r2SCAN+rVV10 run on strontium-doped HfO2, antipolar orthorhombic phase (Pbca), 9.38% of cation sites doped, 4.69% of oxygen sites vacant as compensation, cell and ions relaxed to zero stress, single Hf29Sr3O61 SQS cell (remark: not checked against measurements) finished: computed band gap Eg (counting any defect levels) = 4.48 eV
HSE06 on r2SCAN+rVV10 geometries run on monoclinic (P21/c) ZrO2 with Sc on 12.5% of the cation sites and Nb on 12.5% of the cation sites, stress-free, one quasi-random Zr24Sc4Nb4O64 cell (remark: not checked against measurements) finished: computed band gap Eg (counting any defect levels) = 4.35 eV
HSE06 on r2SCAN+rVV10 geometries run on perovskite SrTiO3 with 1 La for Sr and 1 Na for Sr in 4 formula units, lowest arrangement found, stress-free, space group P1 (remark: not checked against measurements; its symmetry isn't settled) finished: computed band gap Eg = 3.66 eV
DFT (PBEsol) run on wurtzite-structure GaN with 16.7% of its cation sites occupied by Y, (0001) film, equibiaxial strain -3%, one SQS realization, cell contents Ga40Y8N48 (remark: the same calculation in HSE06 missed its lab check) finished: computed band gap Eg (counting any defect levels) = 1.91 eV
HSE06 hybrid DFT run on cation-codoped polar orthorhombic ZrO2 containing Y (3.12% of cation sites) and V (3.12% of cation sites), cell and ions relaxed to zero stress, single Zr30YVO64 SQS cell (remark: not checked against measurements) finished: computed band gap Eg (counting any defect levels) = 3.51 eV
DFT (PBEsol) run on monoclinic (P21/c) ZrO2 with In on 3.12% of the cation sites and Ta on 3.12% of the cation sites, stress-free, one quasi-random Zr30InTaO64 cell (remark: not checked against measurements) finished: computed band gap Eg (counting any defect levels) = 3.49 eV
DFT-LDA run on monoclinic (P21/c) HfO2 with Sc on 3.12% of the cation sites and Ta on 3.12% of the cation sites, stress-free, one quasi-random Hf30ScTaO64 cell (remark: not checked against measurements) finished: computed band gap Eg (counting any defect levels) = 3.61 eV
HSE06 on r2SCAN+rVV10 geometries run on zinc-blende-type ZnO alloyed with Li and Ga at cation fractions of 8.33% and 8.33%, respectively, cell and ions relaxed to zero stress, single Zn40Li4Ga4O48 SQS cell (remark: this method missed its lab check) finished: computed band gap Eg (counting any defect levels) = 2.44 eV